rev-vdW-DF2 gives the reaction SiHCl₃* → SiCl₃* + H* on Si-terminated TaSi₂(10-12) precovered with 3.9 N(CH₃)₂ per nm² (in-plane cell area 1.53 nm²) (remark: the barrier may be too low, as DFT didn't follow the whole path) a transition-state Si–H bond length for the bond being broken of 2.10 Å, a ν‡ (magnitude of the imaginary frequency, fixed slab) of 850 cm-1, a transition-state net Bader charge of the adsorbate of -0.60 e and an E_ZPE(TS) − E_ZPE(IS) of -0.14 eV.
rev-vdW-DF2 predicts that SiHCl₃* → SiCl₃* + H* over Ni-terminated δ-Ni₂Si(100) (axes b < a < c) in the presence of 5.7 Cl per nm² (in-plane cell area 1.05 nm²) has a transition-state Si–H bond length for the bond being broken of 2.30 Å, a ν‡ (magnitude of the imaginary frequency, fixed slab) of 383 cm-1, a transition-state net Bader charge of the adsorbate of -0.07 e and an E_ZPE(TS) − E_ZPE(IS) of -0.03 eV.